DFT results

1. tetragonal GeO2(001) slab (I4_1/amd), film thickness 11.4 Å: DFT-PBEsol work function 6.66 eV; vs lab value: GeO2 (rutile, P42/mnm): work function 5.5 eV
2. monoclinic Ge3SSeTe(010) slab (Cm), film thickness 7.9 Å: SCAN (remark: doubtful: it includes the strain energy of another functional's geometry) surface energy 0.24 J/m2
3. orthorhombic Al6WTi (Cmmm), neutral vacancy on the titanium sublattice, 32-atom supercell: DFT-PBEsol density of states within about 0.4 eV of the Fermi level 0.325 states/eV per atom
4. ScTiN2 (P4/mmm), Al substituting for Sc, 1 in 8: DFT (r2SCAN) lattice constant a 3.071 Å, lattice constant c 4.336 Å, mean distance from the doped site to its 6 nearest neighbours 2.080 Å, change in volume per atom -1.793 %